At the hybrid DFT (HSE06) level, TmCu3S3 in R-3 shows an optical dielectric constant of 7.26, a minimum optical phonon frequency at q = 0 of 75 1/cm and a highest zone-centre vibrational frequency including the LO shift of 330 1/cm.
Measurements on the (110) surface of Fe (Im-3m) find a work function of 5 eV (single crystal, (110) face, clean surface). According to r²SCAN+rVV10, bcc Fe(110) surface has a vacuum work function of 5.00 eV.
At the r²SCAN+rVV10 level, In4Sb3P in P-43m shows an aa component of the lattice thermal conductivity tensor at 300 K (BTE with r2SCAN force constants) of 10.31 W/m-K, a component of the lattice thermal conductivity tensor along b at 300 K (DFT-r2SCAN, BTE) of 10.31 W/m-K, a lattice thermal conductivity κL in the c direction at 300 K from the phonon BTE with the r2SCAN functional of 10.31 W/m-K, a phonon MFP at 50% of cumulative κL at 300 K from the Boltzmann transport equation with r2SCAN of 241.8 nm, an average LTC at 300 K excluding isotope scattering, from r2SCAN Boltzmann transport calculations of 10.34 W/m-K and a four-phonon contribution to the total scattering rate of heat-carrying phonons at 300 K (BTE, r2SCAN) of 20.2 %.
At the HSEsol level, Ca3PbSe4 in Pmmm shows a formation energy from the elements of -1.82 eV atom⁻¹.
According to Boltzmann equation in the hybrid HSE06, kyawthuite (BiSbO4) in C2/c has a relative weight of the Wigner coherence term in κ_lat at 300 K (BTE with the HSE06 hybrid functional) of 3.69 %, a highest-to-lowest directional ratio of lattice thermal conductivity κl at 300 K obtained by solving the BTE with HSE06 of 1.76, a lattice thermal conductivity along the least conductive direction at 300 K (BTE, HSE06) of 6.03 W/m-K, a phonon ⟨Γ/ω⟩ at 300 K (HSE06, BTE) of 1.56 % and a Tr(κph)/3 at 300 K at the HSE06 level of 7.71 W/m-K.
At the DFT (r2SCAN) level, PrFeGe3(101) surface in I4mm shows a γ_surf of 1.14 J/m2.
According to DFT (r2SCAN), LiCu2PS4 in I-42m has an aa component of the lattice thermal conductivity tensor at 300 K (BTE with r2SCAN force constants) of 4.79 W/m-K, a component of the lattice thermal conductivity tensor along b at 300 K (DFT-r2SCAN, BTE) of 4.79 W/m-K, a lattice thermal conductivity κL in the c direction at 300 K from the phonon BTE with the r2SCAN functional of 5.36 W/m-K, a phonon MFP at 50% of cumulative κL at 300 K from the Boltzmann transport equation with r2SCAN of 93.9 nm, an average LTC at 300 K excluding isotope scattering, from r2SCAN Boltzmann transport calculations of 5.01 W/m-K and a four-phonon contribution to the total scattering rate of heat-carrying phonons at 300 K (BTE, r2SCAN) of 14.2 %.
According to DFT (r2SCAN), the (20-23) surface of NiAs-type TiSb in P63/mmc has a γ_surf of 1.07 J/m2.
According to DD-RSH-CAM with spin-orbit coupling, CuBSeS in I212121 has a computed VBM–CBM gap of 2.83 eV.
At the DFT (r2SCAN) level, Sc3N2S in P63/mmc shows a magnetic moment per atom of 0.00 μB/atom.
At the r²SCAN+rVV10 level, Cd4B6O13 in I-43m shows a volumetric mass density of 5.08 g cm⁻³, an energy above the lowest-energy combination of other phases of 30 meV per atom and a cohesive energy of 5.68 eV atom⁻¹.
According to DFT (r2SCAN), the (105) surface of Pd3Al2 in I4/mmm has a γ_surf of 1.55 J/m2.
According to DFT (r2SCAN), CaPd in Cmcm has a volumetric mass density of 5.25 g cm⁻³, a cohesive energy of 3.77 eV atom⁻¹ and a DOS(EF) of 0.299 per eV per atom.
According to G0W0@r²SCAN, Mg2ZnS3 in Cc has an offset of the lowest direct bandgap above the fundamental bandgap in one-shot GW before excitonic corrections of 0.00 eV.
At the hybrid DFT (HSE06) level, BaZnCl4 in Pbcn shows a computed minimum vertical gap between the valence and conduction bands of 6.25 eV and a computed band gap in the presence of spin-orbit coupling of 6.23 eV.
At the DFT (r2SCAN) level, MnCo2Ga3 in P4/mmm shows a volumetric mass density of 8.52 g cm⁻³, an energy above the lowest-energy combination of other phases of 54 meV per atom, a cohesive energy of 3.71 eV atom⁻¹ and a DOS(EF) of 0.44 per eV per atom.